Compound  Space group  Functional  Remark  Formation energy [eV per atom]
SnZn2Ag4SiO8  P1  HSE06 hybrid DFT  -  -1.24
NiGe (nickel monogermanide)  C2/m  DFT-LDA  doubtful: it includes the strain energy of another functional's geometry  -0.25